Simulation summary

GGA-PBEsol gives Na2Se3 in Cmc21 a lattice parameter along the a axis of 7.296 Å, a cell length b of 9.475 Å, a c lattice constant of 6.848 Å, a mass per unit volume of 3.969 g/cm3 and an average nearest-neighbor distance of 2.681 Å.